DFT results

Calculations on LaNi (Cmcm) with DFT (r2SCAN) yield an EPC constant λ of 0.746 and a conduction-electron mean free path at 300 K of 2.889 nm. Calculations on Ti4In3 (P6/mmm, no. 191) with hybrid DFT (HSE06) (remark: without LO-TO splitting) yield a highest-frequency Γ mode without LO–TO splitting of 277 1/cm. Calculations on beryllium telluride (P42/mnm, no. 136) with DFT (r2SCAN) yield a static relative permittivity of 7.9. With HSE06+D3, we obtain for SiSSe (C2/m, no. 12) (3 GPa) a mean atomic volume of 23.2 Å3/atom. Calculations on Al3B4N7 (R3m, no. 160) with DFT (PBEsol) yield an electron band mass of 0.42 m₀. With MS-B86bl, we obtain for Sr2MgAu (R3m, no. 160) a mean atomic volume of 38.6 Å3/atom. With SCAN, we obtain for SnMoO4 (I41md, no. 109) (remark: not the ground state) a net magnetization of 0.33 Bohr magnetons per atom. Calculations on AlGaSe5 (I-4, no. 82) (0.5 GPa) with r²SCAN+D3(BJ)-ATM yield a mean atomic volume of 24.0 Å3/atom.